Computed values

Within HSE06 (partly with r2SCAN force constants) + T-matrix and Boltzmann transport, platinum replacing carbon in 4H-SiC (1×10²⁰ cm⁻³ defects of charge +2 on quasi-cubic C sites of the 4H lattice, mean over crystal directions, ignoring scattering by free carriers) (remark: the same calculation in r2SCAN missed its lab check on dopants that give free carriers; the defect's scattering is probably a little low; from a small supercell, whose images affect the defect strongly) is found to have a LTC at 300 K with the defect modelled solely by changes in interatomic force constants of 241 W m⁻¹ K⁻¹.
Sb on Sn's site in rutile SnO2 (P42/mnm) (charge +1, no free-carrier scattering, averaged over directions) was studied in HSE06 (partly with r2SCAN force constants) + T-matrix and Boltzmann transport (remark: the same calculation in r2SCAN missed its lab check on dopants that give free carriers; the defect's scattering is probably a little low), where its lattice contribution to the thermal conductivity at 300 K with 1 × 10¹⁷ defects per cm³ equals 47.7 W m⁻¹ K⁻¹, its κL at 300 K with 1 × 10¹⁸ defects/cm³ equals 47.7 W m⁻¹ K⁻¹, its κ_lat(300 K) at a defect concentration of 1×10¹⁹ cm⁻³ equals 47.5 W m⁻¹ K⁻¹, its lattice thermal conductivity (LTC) with 1 × 10^20 defects/cm^3 at T = 300 K equals 45.7 W m⁻¹ K⁻¹ and its kL (300 K, defect conc. 1e21 cm⁻³) equals 35.8 W m⁻¹ K⁻¹.
Within HSE06 (partly with r2SCAN force constants) + T-matrix and Boltzmann transport, molybdenum on a lattice site in Ge-I (1×10^20 uncharged defects per cm³, each with 2 unpaired electrons) (remark: the same calculation in r2SCAN missed its lab check; leaves out scattering by the defect's spin or reorientation; from a small supercell, whose images affect the defect strongly) is found to have a lattice thermal conductivity (T = 300 K, boundary mean free path Λb = 20 nm) of 6.98 W m⁻¹ K⁻¹, a lattice thermal conductivity (T = 300 K, boundary mean free path Λb = 100 nm) of 13.5 W m⁻¹ K⁻¹ and a lattice thermal conductivity (T = 300 K, boundary mean free path Λb = 1000 nm) of 23.4 W m⁻¹ K⁻¹.
Within r2SCAN + T-matrix and Boltzmann transport, scandium replacing magnesium in MgO (Fm-3m) (q = +1, n_def = 1 × 10²⁰ cm⁻³, no scattering by free carriers) (remark: this method missed its lab check on dopants that give free carriers) is found to have a κL (300 K, defect mass perturbation only) of 48.9 W m⁻¹ K⁻¹.
Within PBEsol (partly with r2SCAN force constants) + T-matrix and Boltzmann transport, germanium replacing aluminum in zinc-blende AlAs (F-43m) (q = +1, n_def = 1 × 10²⁰ cm⁻³, no scattering by free carriers) (remark: the same calculation in r2SCAN missed its lab check on dopants that give free carriers; the defect's scattering is probably a little low) is found to have a LTC at 300 K with the defect modelled solely by changes in interatomic force constants of 60.4 W m⁻¹ K⁻¹.
Within HSE06 (partly with r2SCAN force constants) + T-matrix and Boltzmann transport, yttrium replacing aluminum in alpha-Al2O3 (isotropic average, with 1e20 neutral defects per cm³) (remark: the same calculation in r2SCAN missed its lab check) is found to have a lattice thermal conductivity (T = 300 K, boundary mean free path Λb = 20 nm) of 10.5 W m⁻¹ K⁻¹, a lattice thermal conductivity (T = 300 K, boundary mean free path Λb = 100 nm) of 15.9 W m⁻¹ K⁻¹ and a lattice thermal conductivity (T = 300 K, boundary mean free path Λb = 1000 nm) of 22.4 W m⁻¹ K⁻¹.
Within r2SCAN + T-matrix and Boltzmann transport, Ir on Al's site in wurtzite AlN (P63mc) (charge +2, no free-carrier scattering, 1e20 defects/cm³, averaged over directions) (remark: this method missed its lab check on dopants that give free carriers; the defect's scattering is probably a little low) is found to have a lattice thermal conductivity (T = 300 K, boundary mean free path Λb = 20 nm) of 27.1 W m⁻¹ K⁻¹, a lattice thermal conductivity (T = 300 K, boundary mean free path Λb = 100 nm) of 52.2 W m⁻¹ K⁻¹ and a lattice thermal conductivity (T = 300 K, boundary mean free path Λb = 1000 nm) of 73.4 W m⁻¹ K⁻¹.
Interstitial Fe in C (Fd-3m) (charge +1, 1 unpaired electron, no free-carrier scattering, 1e20 defects/cm³) was studied in PBEsol (partly with r2SCAN force constants) + T-matrix and Boltzmann transport (remark: the same calculation in r2SCAN missed its lab check on dopants that give free carriers; leaves out scattering by the defect's spin or reorientation; from a small supercell, whose images affect the defect strongly), where its phonon thermal conductivity at 300 K including only the defect's force-constant perturbation and not its mass equals 568 W m⁻¹ K⁻¹.
Within r2SCAN + T-matrix and Boltzmann transport, Cd on Ga's site in wurtzite GaN (P63mc) (charge -1, no free-carrier scattering, 1e20 defects/cm³) (remark: this method missed its lab check on dopants that give free carriers; the defect's scattering is probably a little low) is found to have a phonon thermal conductivity normal to the c-axis at 300 K of 122 W m⁻¹ K⁻¹ and a κL ∥ c at 300 K of 121 W m⁻¹ K⁻¹.
Within PBEsol (partly with r2SCAN force constants) + T-matrix and Boltzmann transport, germanium replacing arsenic in ZB InAs (q = -1, n_def = 1 × 10²⁰ cm⁻³, no scattering by free carriers) (remark: the same calculation in r2SCAN missed its lab check on dopants that give free carriers; the change in the bonds probably reaches beyond the atoms calculated; the host's gap nearly or wholly closes in this functional) is found to have a κL (300 K, defect mass perturbation only) of 20.8 W m⁻¹ K⁻¹.
Within r2SCAN + T-matrix and Boltzmann transport, Mo on In's site in zinc-blende InP (F-43m) (charge +1, 2 unpaired electrons, no free-carrier scattering, 1e20 defects/cm³) (remark: this method missed its lab check on dopants that give free carriers; the defect's scattering is probably a little low; leaves out scattering by the defect's spin or reorientation) is found to have a LTC at 300 K with the defect modelled solely by changes in interatomic force constants of 38.2 W m⁻¹ K⁻¹.
Iridium on a lattice site in diamond cubic Si (q = +1, n_def = 1 × 10²⁰ cm⁻³, no scattering by free carriers) was studied in HSE06 (partly with r2SCAN force constants) + T-matrix and Boltzmann transport (remark: the same calculation in r2SCAN missed its lab check on dopants that give free carriers; from a small supercell, whose images affect the defect strongly), where its κL (300 K, defect mass perturbation only) equals 61.9 W m⁻¹ K⁻¹ and its LTC at 300 K with the defect modelled solely by changes in interatomic force constants equals 138 W m⁻¹ K⁻¹.